DFT results

* CeLiS4Zr (Imma): r2SCAN meta-GGA DOS-weighted average of E − EF over occupied Ce 4f states -0.41 eV
* Ce3InK3Se8 (R-3m): r²SCAN+rVV10 DOS-weighted average of E − EF over occupied Ce 4f states -0.53 eV